Simulation summary

sulvanite-type TaCu₃Te₄ by r2SCAN+rVV10 → rms displacement along one axis at 0 K (Cu) 0.049 Å, rms displacement along one axis at 0 K (Ta) 0.031 Å, rms displacement along one axis at 0 K (Te) 0.038 Å
Pt3CrO8 (P63mc) by DFT (r2SCAN) → rms displacement along one axis at 0 K (Pt) 0.025 Å, rms displacement along one axis at 0 K (Cr) 0.036 Å, rms displacement along one axis at 0 K (O) 0.050 Å
Cs4Zn3F10 (Cmce) by DFT (r2SCAN) → rms displacement along one axis at 0 K (Cs) 0.046 Å, rms displacement along one axis at 0 K (Zn) 0.045 Å, rms displacement along one axis at 0 K (F) 0.071 Å
Ti₂MnSbO₈ (Cmmm, #65) by r2SCAN+U → rms displacement along one axis at 0 K (Mn) 0.037 Å, rms displacement along one axis at 0 K (Ti) 0.040 Å, rms displacement along one axis at 0 K (Sb) 0.029 Å, rms displacement along one axis at 0 K (O) 0.054 Å
V₅Ge₃B (P6₃/mcm, #193) by DFT (r2SCAN) → rms displacement along one axis at 0 K (V) 0.038 Å, rms displacement along one axis at 0 K (Ge) 0.036 Å, rms displacement along one axis at 0 K (B) 0.058 Å
TmBi2O4Cl (P4/mmm) by DFT (r2SCAN) → rms displacement along one axis at 0 K (Tm) 0.031 Å, rms displacement along one axis at 0 K (Bi) 0.029 Å, rms displacement along one axis at 0 K (O) 0.055 Å, rms displacement along one axis at 0 K (Cl) 0.064 Å
Ag2MnSnTe4 (I-42m) by r2SCAN+rVV10 → rms displacement along one axis at 0 K (Ag) 0.055 Å, rms displacement along one axis at 0 K (Mn) 0.055 Å, rms displacement along one axis at 0 K (Sn) 0.042 Å, rms displacement along one axis at 0 K (Te) 0.044 Å
RhB (P63/mmc) by DFT (r2SCAN) → rms displacement along one axis at 0 K (Rh) 0.032 Å, rms displacement along one axis at 0 K (B) 0.060 Å
TlP₅ (Pmc2₁, #26) by DFT (r2SCAN) → rms displacement along one axis at 0 K (Tl) 0.053 Å, rms displacement along one axis at 0 K (P) 0.054 Å
Sr4CoNbO8 (Cmmm) by r2SCAN+U → rms displacement along one axis at 0 K (Sr) 0.039 Å, rms displacement along one axis at 0 K (Co) 0.033 Å, rms displacement along one axis at 0 K (Nb) 0.030 Å, rms displacement along one axis at 0 K (O) 0.057 Å
Ca3GeO (Pnma) by DFT (r2SCAN) → rms displacement along one axis at 0 K (Ca) 0.054 Å, rms displacement along one axis at 0 K (Ge) 0.046 Å, rms displacement along one axis at 0 K (O) 0.057 Å
anti-bixbyite Mg₃N₂ by DFT (r2SCAN) → rms displacement along one axis at 0 K (Mg) 0.049 Å, rms displacement along one axis at 0 K (N) 0.053 Å